Simulation summary

When Fd-3m ZnGa2O4(100) on Pm-3m RuAl(100) is calculated with r²SCAN+rVV10 (remark: this method missed its lab check), the static permittivity of the film's bulk crystal along the normal is 10.5 and the electronic permittivity of the film's bulk crystal along the normal is 3.87.
We ran r²SCAN+rVV10 on Tl(0001) on B-ended W2B(001) (CuAl2 structure) and found that its work of separation is 1.44 J/m², its work of adhesion (at most twice the metal's surface energy) is 0.94 J/m², its contact angle is 0 degrees and its spacing is 2.16 Å.
When the monoclinic LaTaO4(100)/cubic SiGe(110) heterointerface is calculated with r²SCAN+rVV10 with HSE06 band edges, the valence offset (film less substrate) is -3.85 eV and the conduction offset (film less substrate) is 0.14 eV.
When tetragonal Zr2Si(001) deposited on orthorhombic SrCaSi(100) is calculated with r²SCAN+rVV10 (remark: this method failed a lab check: work of separation), the work of separation is 1.41 J/m².
We ran dielectric-dependent PBE0 on a-Hf0.9P0.1O2.05 on a single-layer MoS2 substrate (remark: a learned potential made the glass; this method failed its lab check) and found that its calculated insulator gap is 6.398 eV.
We ran r²SCAN+rVV10 on Au(001) in contact with ZnO(10−10) (remark: this method failed a lab check: a work of adhesion's change between two substrates) and found that its work of separation is 1.26 J/m², its work of adhesion (at most twice the metal's surface energy) is 1.26 J/m² and its contact angle is 96 degrees.
We ran r²SCAN with HSE06 band edges on a-Al2O3 with an Al3La metal gate (remark: a learned potential made the glass; doubtful) and found that its hole barrier is 4.952 eV.
When a-Nb0.9Dy0.1O1.75N0.44 on a 4H-SiC substrate is calculated with r²SCAN with hybrid band edges (remark: a learned potential made the glass; 4f levels left out), the hole barrier is 1.203 eV.
When a SrHf0.25Sn0.75O3/PbHfO3 heterostructure grown on SrHf0.25Sn0.75O3(001) is calculated with a dielectric-dependent hybrid+SOC (remark: this method failed a lab check: barrier for electrons), the electron barrier from the first layer into the second is -0.404 eV.
When tetragonal Ni2B(101) deposited on trigonal La2O3(0001) is calculated with r²SCAN+rVV10, the shortest distance across is 1.95 Å and the interface dipole is 1.47 eV.
We ran r²SCAN+rVV10 on cubic CoSi(110) deposited on trigonal BaMg2Bi2(0001) (remark: this method failed a lab check: work of separation) and found that its work of separation is 1.34 J/m².
When the trigonal HfSe2(0001)/tetragonal AlGaAs2(112) [zincblende (110)] heterointerface is calculated with r²SCAN+rVV10 with HSE06 band edges, the valence offset (film less substrate) is -0.38 eV and the conduction offset (film less substrate) is -1.13 eV.
We ran r²SCAN+rVV10 on polar orthorhombic ZrO2(100) deposited on body-centered cubic Ta(100) (remark: an idealized interface; this method failed its lab check) and found that its inverse interface capacitance with relaxed ions is -0.4 m²/F and its added equivalent oxide thickness with relaxed ions is -0.1 Å.
We ran r²SCAN on Ga in place of Al or In at the interface of In0.5Al0.5As on InP(001) (0.72×10¹⁴ per cm²) and found that its segregation energy (from the interior of InP) is -0.03 eV, its segregation energy (from the interior of In0.5Al0.5As) is -0.10 eV and its shift of the band offsets (In0.5Al0.5As less InP) is 0.00 eV.
We ran r²SCAN+rVV10 on cubic SrHg(100) deposited on tetragonal Pr2O2Te(102) and found that its shortest distance across is 2.66 Å and its interface dipole is 1.27 eV.
When a β-In0.25Ga1.75O3/β-Al0.25In0.25Ga1.5O3 heterostructure grown on β-Ga2O3(001) is calculated with a dielectric-dependent hybrid+SOC (remark: this method failed a lab check: barrier for holes), the hole barrier from the first layer into the second is 0.010 eV.